{"formula": "spinel cadmium chromite", "sg": "#227", "xc": "r2SCAN", "magnetization M [Bohr magnetons per atom]": 0.00}
{"formula": "RhGeS", "sg": "P21/c", "xc": "r2SCAN", "magnetization M [Bohr magnetons per atom]": 0.00}